Simulation summary

With SevenNet-0 (machine-learned potential), we obtain for BaSr₂Nb₃O₉ (barium strontium niobium oxide) [#164] an elastic constant C44 of 85.44 GPa, a Poisson's ratio (Hill average) of 0.319, a longitudinal speed of sound in a polycrystal of 6.717 km/s, a transverse speed of sound in a polycrystal of 3.463 km/s and an elastic Debye temperature of 480.1 K.

With MACE-MPA-0 (machine-learned potential), we obtain for WTaSb₂ (tungsten tantalum antimonide) [#187] an elastic constant C44 of 128.5 GPa, a Poisson's ratio (Hill average) of 0.349, a longitudinal speed of sound in a polycrystal of 4.331 km/s, a transverse speed of sound in a polycrystal of 2.084 km/s and an elastic Debye temperature of 255.6 K.

Calculations on Al₅P₃As₂ [#160] with GFN1-xTB (tight binding) yield an elastic constant C44 of 29.68 GPa, a Poisson's ratio (Hill average) of 0.287, a Vickers hardness (empirical estimate) of 5.158 GPa, a longitudinal speed of sound in a polycrystal of 6.257 km/s, a transverse speed of sound in a polycrystal of 3.418 km/s and an elastic Debye temperature of 408.4 K.

With PET-OMat-S (machine-learned potential), we obtain for RuO2 [P42/mnm] an elastic constant C44 of 115.8 GPa and a Poisson's ratio (Hill average) of 0.316.

With DFT-LDA, we obtain for the Li-Au-Ga compound LiAuGa₂ [#225] an elastic constant C44 of 41.85 GPa and a Poisson's ratio (Hill average) of 0.421.

With PET-MAD-S 1.6 (machine-learned potential), we obtain for Hf₂N₂S [#194] an elastic constant C44 of 57.85 GPa, a Poisson's ratio (Hill average) of 0.337, a longitudinal speed of sound in a polycrystal of 5.076 km/s, a transverse speed of sound in a polycrystal of 2.519 km/s and an elastic Debye temperature of 347.7 K.

Calculations on Cd₂Be₃S₄Te [#160] with PET-OMat-S (machine-learned potential) yield an elastic constant C44 of 24.91 GPa, a Poisson's ratio (Hill average) of 0.314, a longitudinal speed of sound in a polycrystal of 4.707 km/s, a transverse speed of sound in a polycrystal of 2.450 km/s and an elastic Debye temperature of 300.4 K.

Calculations on tantalum [#229] with SCAN yield an elastic constant C44 of 58.11 GPa, a Poisson's ratio (Hill average) of 0.371, a longitudinal speed of sound in a polycrystal of 4.124 km/s, a transverse speed of sound in a polycrystal of 1.869 km/s and an elastic Debye temperature of 241.5 K. In experiments on it, the C44 is 82.5 GPa (single crystal, 293 K, adiabatic), the Poisson's ratio is 0.35 (annealed), the longitudinal speed of sound is 4240 m/s (bcc (A2)), the transverse speed of sound is 2.036 km/s (293 K) and the Debye temperature is 240 K (bcc).

With PET-MAD-S 1.6 (machine-learned potential), we obtain for AlInN₂ (aluminum indium nitride) [#123] (in the unit cell of ScInN₂) an elastic constant C44 of 168.6 GPa, a Poisson's ratio (Hill average) of 0.228, a longitudinal speed of sound in a polycrystal of 6.386 km/s, a transverse speed of sound in a polycrystal of 3.793 km/s and an elastic Debye temperature of 546.5 K.

With MACE-MPA-0 (machine-learned potential), we obtain for Hf₄Ru₂BN [#164] an elastic constant C44 of 49.67 GPa, a Poisson's ratio (Hill average) of 0.335, a longitudinal speed of sound in a polycrystal of 4.134 km/s, a transverse speed of sound in a polycrystal of 2.062 km/s and an elastic Debye temperature of 276.8 K.

Calculations on cubic rubidium lead iodide [#221] with revPBE yield an elastic constant C44 of 3.22 GPa, a Poisson's ratio (Hill average) of 0.304, a longitudinal speed of sound in a polycrystal of 2.240 km/s, a transverse speed of sound in a polycrystal of 1.188 km/s and an elastic Debye temperature of 104.1 K.

Calculations on the Th-Ru-Ga compound ThRu₂Ga₂ [#139] with PET-OMat-S (machine-learned potential) yield an elastic constant C44 of 12.98 GPa, a Poisson's ratio (Hill average) of 0.401, a longitudinal speed of sound in a polycrystal of 4.142 km/s, a transverse speed of sound in a polycrystal of 1.683 km/s and an elastic Debye temperature of 214.1 K.